rVV10 predicts that Vac_{N}⁰ in VNCl₄ (P1̄, triclinic) (36-atom cell) has a net spin moment of the cell of 1 μB and a largest spin moment on one atom of 0.897 μB.

TASK predicts that ZnGa2S2TeSe (P1) has an electron effective mass of 0.31 m_e.

HSE06 predicts that a neutral Y vacancy (14-fold site) in YO (R-3m) (28-atom cell) has a net spin moment of the cell of 1 μB and a largest spin moment on one atom of 0.073 μB.

TPSS gives Mg₂SSe (100) (Pmmn, orthorhombic) (9.4 Å film) an electron affinity of 3.52 eV.

PBEsol predicts that Ta₂AlC (112̄0) (R3m, rhombohedral) (9.2 Å film) has a work function of 3.76 eV.

r2SCAN+SOC predicts that Al substituting for Si (4-fold site) in La2Au4GaSi3 (C222) (1 in 9) has a density of states within about 0.4 eV of the Fermi level of 0.325 states/eV per atom.

PET-OMAD-S+D3(BJ) (machine-learned potential) gives KNa₂Au₃P₂ (R3̄m, rhombohedral) a shear modulus (Hill average) of 17.58 GPa, a Young's modulus (Hill average) of 46.47 GPa, an elastic constant C11 of 66.32 GPa, an elastic constant C12 of 33.24 GPa, an elastic constant C13 of 27.66 GPa and an elastic constant C33 of 81.70 GPa.

HSEsol predicts that ScPbIO₆ (112̄0) (P312, trigonal) (5.4 Å film) has a computed band gap of 3.45 eV.